Computed values

| compound | system | functional | remark | surface energy (chemical potentials midway between the pure elements' limits) [J/m^2] |
|---|---|---|---|---|
| tungsten disilicide | (1 1 -1) surface, C11b structure, unreconstructed, vicinal to (110), third lowest-energy edge termination in PBEsol at midway chemical potentials, whose least coordinated atom is W with 5 neighbours, with 1 fewer Si atom per period than the crystal and its terraces would have | r2SCAN+rVV10 on rescaled PBEsol geometries | not checked against measurements | 3.38 |